1. trigonal Fe1 Te2 Zr6 in P31m, No. 157, bromine-on-tellurium substitution, substitution level 1/6: DFT-PBEsol average DOS within approximately ±0.4 eV of the Fermi level 0.858 states/eV per atom
2. rhombohedral Bi1 Sb1 Te3 in R3m, No. 160, sheet, layer count 2: DFT (LDA) (remark: doubtful) conduction band minimum below the vacuum level 4.7 eV
3. trigonal C1 Nb1 Ta1 in P3m1, No. 156: PET-OMAD-S (machine-learned potential) (remark: without LO-TO splitting) top zone-centre optical mode 648 1/cm
4. orthorhombic Al2 Ga1 P3 in Cmc21, No. 36: revPBE+D3(BJ) (remark: doubtful: it includes the strain energy of another functional's geometry) E_mix (ref. GaP and AlP, both P63mc) 2.566 meV per atom
5. Li3OCl in Pm-3m, neutral O vacancy, 40-atom cell, from the pure elements: DFT (r2SCAN) ΔEf 7.5 eV
6. monoclinic Lu1 S2 Se2 Ta1 in Pm, No. 6, sheet, layer count 2: PBE+D3(BJ) cleaving energy 0.5 J m⁻²
7. orthorhombic Mo1 Si6 W2 in C222, No. 21, (0 0 1) surface plane, film 6.6 angstroms in thickness: DFT-PBE vacuum work function 4.3 eV
8. orthorhombic Ag7 Au2 In1 Sn2 in Amm2, No. 38: DFT-PBEsol atomic volume 19 Å³/atom